At the HSE06 hybrid DFT level, a N-for-O substitution complexed with an In-site vacancy in c-In2O3 (charge +1, spin 1/2, on the In site with 6 O at a mean 2.19 Å, about C1 symmetry, nucleus: In with 6 O at 2.15 to 2.33 Å, 3.49 Å from the atom with the most spin) (remark: this charge is never the stable one) shows an indium-115 quadrupole coupling constant eQV_zz/h of 191 MHz, an asymmetry parameter of the electric-field-gradient (EFG) tensor of 0.51, a Voronoi spin population of the atom of 0.003 electrons, an integrated s spin density inside the atomic PAW sphere of 0.001 electrons, an atomic p spin population ρ_p (PAW sphere) of 0.001 electrons and a d-projected spin magnetization within the atom's PAW sphere of 0.001 electrons.